ordered Cd0.25Hg0.75Se (No. 215) | DFT (PBEsol) (remark: doubtful: it includes the strain energy of another functional's geometry) | mixing energy relative to HgSe and CdSe in the F-43m structure: 3.310 meV atom⁻¹